{"compound": "H2 adsorbed at the Ru/Si-terminated (110) face of CsCl-type RuSi", "method": "rev-vdW-DF2", "adsorption-induced change in zero-point energy [eV]": 0.11, "q_Bader(ads) [e]": -0.02, "Δφ on adsorption at 0.97 nm² per adsorbate [eV]": -0.27, "highest unscaled harmonic adsorbate frequency ω_max [cm-1]": 2519}
{"compound": "clean W(100)", "system": "one impact of a neutral 25 eV He atom, incident along the normal, on a line that passes 1.65 Å from W at the top and 1.80 Å from W at the top, slab at 0 K, depths below the host's highest atom, negative above it", "method": "r2SCAN molecular dynamics", "remark": "one trajectory, not a mean", "potential energy gained by the system at time 80.1 fs [eV]": 1.72}
{"compound": "wurtzite Al0.83Sc0.17N with compensating vacancies on 4.17% of the cation sites and compensating vacancies on 4.17% of the N sites", "system": "stress-free, one quasi-random Al38Sc8N46 cell, lowest unconstrained path found for polarization reversal in 48 formula units", "method": "r2SCAN+rVV10", "transition-state cell volume normalised by the number of cation sites [Å^3]": 22.28, "transition-state c/a ratio": 1.558, "computed electronic band gap (at the transition state) [eV]": 2.13}
{"compound": "the gas-phase dissociation ZnMe(tBu)⁻ → Zn(tBu) + CH3⁻", "method": "ωB97M-V//ωB97X-D3(BJ)", "remark": "not checked against measurements; more diffuse functions might bind the anion more; the ion is at best metastable", "E_diss at 0 K [eV]": 2.53}
{"compound": "1T-HfS2", "system": "Ge substitutional on S (GeS)", "method": "hybrid DFT (HSE06)", "nearest-neighbour Ge–S distance, charge state +4 [Å]": 2.40, "displacement of Ge from the lattice site in charge state +4 [Å]": 1.62, "nearest-neighbour Ge–Hf distance, charge state 0 [Å]": 2.78, "displacement of Ge from the lattice site in charge state 0 [Å]": 0.33, "nearest-neighbour Ge–Hf distance, charge state -1 [Å]": 2.63, "displacement of Ge from the lattice site in charge state -1 [Å]": 0.36}
{"compound": "(Ga + W)-doped rutile TiO2 (8-f.u. cell, Ti sites substituted with 2 Ga and 1 W)", "system": "lowest arrangement found, stress-free, space group C2, the ideal rutile cell's axes a ≤ b, single domain at 0 K and fixed strain", "method": "DFT (PBEsol)", "remark": "the same calculation in r2SCAN+rVV10 missed its lab check; functionals disagree on whether it's polar; the cell is polar, so this may be a frozen ferroelectric's response; undoped rutile TiO2 comes out much too soft", "dielectric constant along b between fields of ±1 MV/cm": 152, "field-induced polarization at 1 MV/cm along the b axis, for the stiffer field polarity [μC/cm2]": 12.50, "energy stored per unit volume in a 1 MV/cm field along the stiffer of the ±b directions [J/cm³]": 4.60, "field-induced polarization at 1 MV/cm along b in the softer sense [μC/cm2]": 14.16, "dielectric energy density at 1 MV/cm applied in the more easily polarised sense of the b axis [J/cm³]": 6.40}
{"compound": "low-density a-InGaZnO4 (ρ = 5.24 g/cm³)", "system": "O atom (bonded to 3 In and 1 Zn; 2.67 Å from the defect) at interstitial H (charge -1; as H on metal; nearest metals In at 1.8 Å, In at 1.9 Å, Zn at 2.6 Å, Ga at 2.8 Å and In at 3.4 Å)", "method": "DFT (r2SCAN)", "remark": "such values missed their lab check; a learned potential made the glass; usually not the lowest form at this charge; includes a lasting rearrangement of the glass", "¹⁷O QCC (C_Q) [MHz]": -2.76, "asymmetry parameter of the nuclear quadrupole interaction": 0.54}
{"compound": "Mo(110) with adsorbed CH3NHC", "method": "rev-vdW-DF2", "q_Bader(ads) [e]": -0.80, "Δφ on adsorption at 1.12 nm² per adsorbate [eV]": -0.66, "highest unscaled harmonic adsorbate frequency ω_max [cm-1]": 3362}
{"compound": "(0001) face of 4H-SiC with each surface silicon capped by a single OH group", "system": "band of the rock of CH3 bonded to Si (mixed with the Si-O stretch of OH bonded to Si; the highest in wavenumber of 3 such; 4 modes per cell) at the reacting site after the step O-H* + SiMe3(NMe2) → O-SiMe3* + HNMe2, 1.0 nm² cell", "method": "DFT (PBEsol)", "remark": "an idealized termination; the product may have lower forms", "intensity-weighted average harmonic wavenumber [cm-1]": 827}
{"compound": "HfO2(001) (monoclinic, clean surface)", "system": "C atom (bonded to H and 2 C; one of 3 alike) of intact adsorbed pyridine, coverage 0.95 per nm²", "method": "r2SCAN ΔSCF on r2SCAN+rVV10 geometries", "remark": "not checked against measurements; the surface is metastable, as it has a lower form; a bond of the surface opens", "core-level C 1s binding-energy shift (relative to C bonded to H and 2 C in gaseous pyridine, 1.39 and 1.39 Å from its heavy neighbours) [eV]": 0.44, "initial-state part of the C 1s shift (relative to C bonded to H and 2 C in gaseous pyridine, 1.39 and 1.39 Å from its heavy neighbours) [eV]": 1.55, "final-state (screening) part of the C 1s shift (relative to C bonded to H and 2 C in gaseous pyridine, 1.39 and 1.39 Å from its heavy neighbours) [eV]": -1.11}
{"compound": "amorphous multicomponent oxide with In, Ga and Zn cations in a mole ratio of 1:3:6", "system": "O atom (neighbours Ga at 1.93 Å (which has 4 O), Zn at 2.00 Å (4 O), Zn at 2.00 Å (4 O), In at 2.51 Å (5 O); 2.87 Å from the defect) at an O vacancy (charge +2; the missing O was bonded to 1 In and 2 Zn; nearest metals In at 2.3 Å, Zn at 2.6 Å, Zn at 2.9 Å, Zn at 2.9 Å and Zn at 3.1 Å)", "method": "LAK on r2SCAN geometries", "remark": "such values missed their lab check; a learned potential made the glass; the sign means little, as η is near 1", "¹⁷O QCC (C_Q) [MHz]": -2.26, "asymmetry parameter of the nuclear quadrupole interaction": 0.94}
{"compound": "polar orthorhombic (Pca21) Hf0.5Zr0.5O2 with Ti on 6.25% of the cation sites", "system": "(001) film at +3% biaxial strain, one quasi-random Hf15Zr15Ti2O64 cell", "method": "DFT (PBEsol)", "remark": "not checked against measurements", "computed electronic band gap (counting any defect levels) [eV]": 3.12}